1. amorphous phase of InGaZnO4 (270 K/ps quench), O atom (bonded to 2 In and 1 Ga; 3.06 Å from the defect) at an O vacancy holding one H (charge -1; as H on metal; the missing O was bonded to 2 In, 1 Ga and 1 Zn; nearest metals In at 1.9 Å, Ga at 1.9 Å, Zn at 2.0 Å, In at 2.7 Å and Ga at 3.6 Å): r²SCAN (remark: such values missed their lab check; a learned potential made the glass; it may ionize in a larger cell; metals trap two of the electrons, and in HSE06 such forms are almost never as stable as charge +1) C_Q (e²qQ/h) of ¹⁷O 5.76 MHz, asymmetry η_Q of the quadrupole coupling tensor 0.31
2. amorphous indium gallium zinc oxide with an atomic ratio of In:Ga:Zn = 2:1:3, O atom (bonded to 2 In and 1 Ga at 1.84 to 2.28 Å), defect-free, quenched sample 2: HSE06 on r²SCAN geometries (remark: such values missed their lab check; a learned potential made the glass; the sign means little, as η is near 1) C_Q (e²qQ/h) of ¹⁷O -4.12 MHz
3. amorphous oxide of In and Ga in the atomic ratio 2:1, O atom (bonded to 2 In and 1 Ga; 2.80 Å from the defect) at interstitial H (charge -1; as H on metal; nearest metals In at 1.9 Å, In at 1.9 Å, In at 2.8 Å, In at 3.0 Å and In at 3.3 Å): r²SCAN (remark: such values missed their lab check; a learned potential made the glass; usually not the lowest form at this charge; includes a lasting rearrangement of the glass) C_Q (e²qQ/h) of ¹⁷O 3.54 MHz, asymmetry η_Q of the quadrupole coupling tensor 0.56
4. amorphous oxide of Ga and Zn in the atomic ratio 1:1, O atom (bonded to 1 Ga and 3 Zn; 3.14 Å from the defect) at an O vacancy (charge 0; the missing O was bonded to 3 Ga; nearest metals Ga at 1.5 Å, Ga at 1.7 Å, Ga at 2.7 Å, Zn at 3.1 Å and Zn at 3.2 Å): r²SCAN (remark: such values missed their lab check; a learned potential made the glass) C_Q (e²qQ/h) of ¹⁷O 2.16 MHz, asymmetry η_Q of the quadrupole coupling tensor 0.87
5. amorphous indium gallium zinc oxide with an atomic ratio of In:Ga:Zn = 2:1:1, O atom (bonded to 1 In, 1 Ga and 1 Zn; 2.80 Å from the defect) at an O vacancy holding one H (charge +1; as H on metal; the missing O was bonded to 3 In and 1 Ga; nearest metals In at 2.0 Å, Ga at 2.0 Å, In at 2.7 Å, In at 3.3 Å and Ga at 3.6 Å): r²SCAN (remark: such values missed their lab check; a learned potential made the glass) C_Q (e²qQ/h) of ¹⁷O 4.59 MHz, asymmetry η_Q of the quadrupole coupling tensor 0.48
6. amorphous indium gallium zinc oxide with an atomic ratio of In:Ga:Zn = 4:2:3, O atom (bonded to 2 In and 2 Zn; 3.63 Å from the defect) at an O vacancy (charge +2; the missing O was bonded to 2 In, 1 Ga and 1 Zn; nearest metals Zn at 2.0 Å, In at 2.3 Å, In at 2.4 Å, Ga at 2.5 Å and Ga at 2.7 Å): r²SCAN (remark: such values missed their lab check; a learned potential made the glass; the sign means little, as η is near 1) C_Q (e²qQ/h) of ¹⁷O 2.93 MHz, asymmetry η_Q of the quadrupole coupling tensor 0.95
7. amorphous indium gallium zinc oxide with an atomic ratio of In:Ga:Zn = 1:3:6, O atom (bonded to 2 In and 2 Zn; 3.89 Å from the defect) at an O vacancy (charge 0; the missing O was bonded to 1 Ga and 3 Zn; nearest metals Zn at 1.5 Å, Zn at 1.6 Å, Zn at 1.9 Å, Ga at 2.6 Å and Zn at 3.1 Å): r²SCAN (remark: such values missed their lab check; a learned potential made the glass; includes a lasting rearrangement of the glass) C_Q (e²qQ/h) of ¹⁷O 2.85 MHz, asymmetry η_Q of the quadrupole coupling tensor 0.69
8. a-Ga2O3, O atom (bonded to 3 Ga; 3.66 Å from the defect) at an O vacancy (charge 0; the missing O was bonded to 3 Ga; nearest metals Ga at 1.6 Å, Ga at 1.6 Å, Ga at 3.0 Å, Ga at 3.1 Å and Ga at 3.8 Å): LAK on r²SCAN geometries (remark: such values missed their lab check; a learned potential made the glass) C_Q (e²qQ/h) of ¹⁷O 3.80 MHz
9. amorphous indium gallium zinc oxide with an atomic ratio of In:Ga:Zn = 3:1:2, O atom (bonded to 2 Ga and 2 Zn at 1.89 to 2.01 Å), defect-free, quenched sample 1: LAK on r²SCAN geometries (remark: such values missed their lab check; a learned potential made the glass) C_Q (e²qQ/h) of ¹⁷O 2.24 MHz
10. amorphous indium gallium zinc oxide with an atomic ratio of In:Ga:Zn = 10:1:1, O atom (bonded to 3 In at 2.12 to 2.20 Å), defect-free, quenched sample 1: r²SCAN (remark: such values missed their lab check; a learned potential made the glass) C_Q (e²qQ/h) of ¹⁷O -4.49 MHz, asymmetry η_Q of the quadrupole coupling tensor 0.84